When HfMoCN (I-4m2) is calculated with MS2, the DOS within ~0.2 eV of E_F is 0.463 states/eV per atom. We ran PBE+U on Cr8NiFe3O16 (P1) and found that its lattice parameter along the a axis is 6.034 Å, its b-axis length is 6.059 Å and its unit-cell edge length c is 8.467 Å. When VFeCa4O8 (Cmmm) is calculated with PBE+U, the volume per atom is 12 Å^3/atom. We ran DFT (LDA) on Si2GeSn (P-4m2) ((001) in-plane biaxial strain of +2.4%) and found that its strain energy E_s is 9.723 meV atom⁻¹ and its average in-plane stress (tensile positive) is 2.700 GPa. We ran DFT (LDA) on Ti2SeS (Pmm2) and found that its average Fermi velocity is 2.232 10⁵ m/s. We ran PET-MAD-S 1.6 (machine-learned potential) on Sn3Sb5 (P4mm) and found that its lowest Γ-point phonon frequency excluding acoustic modes (imaginary reported as negative) is 48.17 cm-1. When Zr3HfO8 (C222) (ε_biax = +3% in the (100) plane, all other strains zero) is calculated with HSE06@PBE, the calculated band gap is 5.9 eV. When LaSbSc2O6 (R32) (at 12 GPa) is calculated with DFT-r2SCAN, the lattice parameter along the a axis is 5.634 Å, the unit-cell edge length c is 13.39 Å, the density is 6.042 g/cm^3, the ⟨d_NN⟩ is 2.088 Å, the min. Sc–1NN distance is 2.032 Å and the first-shell Sc bond distance (max.) is 2.076 Å.